According to PET-OMat-S (machine-learned potential), Ta₃VCr₂Co₂ (I4mm) has a formation energy of -0.10 eV per atom.
At the GGA-PBEsol level, ZrNb₃Al₂C₂ (P3m1) shows a formation energy of -0.62 eV per atom.
According to r2SCAN+rVV10, a two-dimensional structure of Ti₂ZrMoSe₈ (C2/m) (1 layer) has a formation energy of -1.06 eV per atom.
According to MACE-MPA-0 (machine-learned potential), TaCoAl (P-62m) has a formation energy of -0.38 eV per atom.
At the r²SCAN level, Sc₄Cu₃AgO₈ (R-3m) shows a formation energy of -2.59 eV per atom.
According to r²SCAN, CoPtNi₂ (I4/mmm) (remark: doubtful: it includes the strain energy of another functional's geometry) has a formation energy of -0.08 eV per atom.
According to r2SCAN+rVV10, PtNb2Te6 (C2/m) has a formation energy of -0.47 eV per atom.
At the GGA-PBEsol level, Hf2TiGe2 (C2/m) shows a formation energy of -0.63 eV per atom.
At the OFR2 level, BaSrRu₂O₆ (Imm2) shows a formation energy of -1.93 eV per atom.
According to GGA-PBEsol, Pt₂Pd₄In (C2/m) has a formation energy of -0.28 eV per atom.
At the HSE level, Mo3WO6 (R3) (remark: doubtful: it includes the strain energy of another functional's geometry) shows a formation energy of -1.67 eV per atom.
At the r²SCAN level, MnSnSe₄ (C2/m) (remark: doubtful: it includes the strain energy of another functional's geometry) shows a formation energy of -0.51 eV per atom.
According to GGA-PBEsol, La₂RhPdGe₄ (Amm2) has a formation energy of -0.89 eV per atom.
At the SevenNet-0 (machine-learned potential) level, Cs₂RuF₂I₄ (I4/mmm) (remark: doubtful: it relaxed to a cell whose proportions differ from the given one's by over 8%) shows a formation energy of -1.28 eV per atom.
At the vdW-DF-cx level, BaCu₂Si (Pmmn) (remark: doubtful: it includes the strain energy of another functional's geometry) shows a formation energy of -0.26 eV per atom.
At the BEEF-vdW level, Zn3Tl2Se6 (R3) shows a formation energy of -0.44 eV per atom.
At the GGA-PBEsol level, Ti₃Au₄Al (I4/mmm) shows a formation energy of -0.44 eV per atom.
According to r²SCAN, YSc₃Al₄O₁₂ (Pm) has a formation energy of -3.58 eV per atom.
According to DFT-LDA, Mg₂ZnBN₃ (P6₃/mmc) (remark: doubtful: it includes the strain energy of another functional's geometry) has a formation energy of -0.91 eV per atom.
According to rev-vdW-DF2, CoTa₂Se₆ (C2/m) has a formation energy of -0.61 eV per atom.
According to HSE, YScTa₂Ir₄Sb₃P (Pm) has a formation energy of -0.96 eV per atom.
At the GGA-PBEsol level, ordered Si₀.₅Ge₀.₅O₂ (C2) shows a formation energy of -2.17 eV per atom.
At the BLYP level, Cr₂Co₃Ir₃ (Fmmm) (remark: doubtful: it includes the strain energy of another functional's geometry) shows a formation energy of -0.10 eV per atom.
According to r2SCAN-L, In₅Ga₃Se₆S₂ (P3m1) (remark: doubtful: it includes the strain energy of another functional's geometry) has a formation energy of -0.64 eV per atom.
At the HSE06+D3(BJ) level, a two-dimensional structure of Hf₃Zr₂S₅Se₅ (Cm) (1 layer) (remark: doubtful: it includes the strain energy of another functional's geometry) shows a formation energy of -1.55 eV per atom.
According to SevenNet-0 (machine-learned potential), Ba3Al2Ge2 (Immm) has a formation energy of -0.55 eV per atom.
According to r2SCAN+D3(BJ)-ATM, Cs₂SrZn₂S₄ (C2/m) has a formation energy of -1.54 eV per atom.
According to r²SCAN, MoRu₃Ni₂ (Amm2) (remark: doubtful: it includes the strain energy of another functional's geometry) has a formation energy of 0.08 eV per atom.
According to r2SCAN+D3(BJ)+SOC, La₉Ga₄ (I4/m) (remark: doubtful: it includes the strain energy of another functional's geometry) has a formation energy of -0.46 eV per atom.
At the AM05 level, Ga₅AlN₂As₄ (Cm) (remark: doubtful: it includes the strain energy of another functional's geometry) shows a formation energy of -0.26 eV per atom.
According to GGA-PBEsol, CaPt2AlGe (P4/nmm) has a formation energy of -0.92 eV per atom.
At the GGA-PBEsol level, Ta₄Mo₃ (R3m) shows a formation energy of -0.11 eV per atom.